Sb2Te3, primary Te recoil, tetradymite structure, primary knock-on with 6 Sb bonds, 140 atoms at 0 K, r2SCAN+rVV10 cell, initial momentum along [0.61 -1 0.39 -0.08], 37° from the nearest bonded neighbour, 1.6 Å impact parameter on the Te atom 4.0 Å ahead, recoil energy 20.6 eV, single run
functional: r²SCAN
remark: not checked against measurements
trajectory's peak potential energy above that of the defect-free crystal: 15.52 eV

SiO2, primary O recoil, α-quartz type, 2-fold Si coordination, 180 atoms per supercell, 0 K, a single 35.7 eV knock-on event about 3° off [10-10], at 28° to the vector to a bonded atom, aimed 0.8 Å wide of the Si atom 1.4 Å downrange
functional: RPBE on r2SCAN geometries
remark: not checked against measurements
trajectory's peak potential energy above that of the defect-free crystal: 23.40 eV

BN (space group No. 216), primary B recoil, PKA bonded to 4 N, 184-atom supercell, T = 0 K, recoil about 3° off [111] and 3° from the direction to a bonded neighbor, impact parameter 0.1 Å with the N atom 1.6 Å ahead, single trajectory at a PKA energy of 39.1 eV
functional: HSE06 on r2SCAN geometries
remark: not checked against measurements
trajectory's peak potential energy above that of the defect-free crystal: 29.56 eV

WSe2, recoiling Se atom, 2H polytype, bonded to 3 W, 168-atom cell at 0 K, at r2SCAN+rVV10's lattice, kicked about 3° off [11-20], 47° from pointing at a bonded neighbour, on a line that passes 0.2 Å from the Se atom 3.3 Å ahead, one trajectory after a recoil of 29.7 eV
functional: r2SCAN molecular dynamics
E_pot(t = 695.14 fs) − E_pot(perfect crystal): 16.01 eV
E_pot(t = 1037.85 fs) − E_pot(perfect crystal): 13.35 eV